Simulation summary

Cu1 K2 N6 O12 Pb1 (space group No. 69), neutral N vacancy, 44-atom cell, chemical potentials of the pure elements; PBEsol; defect formation enthalpy ΔH_f: 1.38 eV
As1 In4 P2 Sb1 (space group No. 8), neutral interstitial Cu atom, 32-atom cell, chemical potentials of the pure elements; LDA (remark: doubtful: it includes the strain energy of another functional's geometry); defect formation enthalpy ΔH_f: 1.30 eV